Simulation summary

1T-hafnium diselenide (P-3m1); PBE+D3(BJ) (remark: doubtful: the gap is so narrow that the bands may be inverted); hole mass (harmonic mean over directions): 0.271 m_e
PbSeO3 (P21/m), sheet, 3 layers; rVV10 (remark: doubtful); hole mass (harmonic mean over directions): 2.671 m_e
ZrTiSeS5 (Pm); vdW-DF-cx; hole mass (harmonic mean over directions): 0.616 m_e
GaSc₅N₆ (C2/m); GGA-PBE (remark: doubtful: the gap is so narrow that the bands may be inverted); hole mass (harmonic mean over directions): 0.358 m_e
ordered Hf₀.₅Zr₁.₅SiN₄ (Pm); GGA-PBE (remark: doubtful); hole mass (harmonic mean over directions): 2.824 m_e
TaKS₃ (R3m); MS2; hole mass (harmonic mean over directions): 0.687 m_e
CuAgNa₂I₄ (P-42m); GGA-PBEsol; hole mass (harmonic mean over directions): 1.001 m_e; highest zone-centre vibration of the computed cell: 168.0 cm⁻¹
ordered Mg₀.₅Zn₀.₅S₀.₂₅Se₀.₂₅Te₀.₅ (Pm); GLLB-SC (remark: doubtful); hole mass (harmonic mean over directions): 0.519 m_e